Calculated properties

Q: What does PBE0-D3(BJ) on r2SCAN+rVV10 geometries give for the reaction Si-O + HF → Si-F + H-O of one molecule with one Si-O bond in La2Si2O7 with an amorphous structure (one representative site, d(Si–O) = 1.66 Å, ∠Si–O–Si = 118°, attacked Si bound to 4 O, leaving O to 2 Si) (remark: barely checked against measurements; a learned potential made the glass; other bonds change too; probably about 0.2 eV too low, to judge by coupled cluster on molecules; the search is unsure in glasses with a metal; the highest of 2 saddles; the attacked bond doesn't fully break)?
A: The ΔE‡ (relative to the separated gas molecule and glass) is 0.79 eV.

Q: What does ωB97M-V/SMD//B3LYP-D4 give for the first transition state in the aqueous oxidation of the Ge-Si bond of Ge(SiH3)3-SiH3 (a cluster model of SiGe) by H2O2 with NH3 (3 further explicit waters, etchant at 1 mol/L, its parts already together, multistep oxidation; at this point: Si-O forms)?
A: The Wiberg bond index of the Ge–Si bond to the leaving group is 0.96, the intrinsic atomic orbital partial charge on the central germanium atom is -0.29 e and the intrinsic atomic orbital (IAO) charge of the departing silicon is 0.51 e.

Q: What does r2SCAN+rVV10 give for the band of the antisymmetric Si-C stretch of CH3 bonded to Mo and Si (one mode per cell) at the reacting site before the step F* + SiMe3* → SiMe3F (earlier: SiMe3F dissociates at its bond to F) on clean Mo(110) surface (A_cell = 1.1 nm²) (remark: such values missed their lab check in r2SCAN+rVV10)?
A: The ω_harm is 644 1/cm.

Task: estimate the rev-vdW-DF2 result for the reaction Ir(EtCp)(cod)* → Ir(cyclo[C(CHCH3)CHCHCHCH])(cod)* + H* on Ir(111) precovered with 3.7 CO per nm² (1.61 nm² cell, cod: 1,5-cyclooctadiene) (remark: this method missed its lab check on clean surfaces' barriers; any barrier to entering the layer is left out).
Answer: transition-state energy relative to the gas-phase reactant -0.80 eV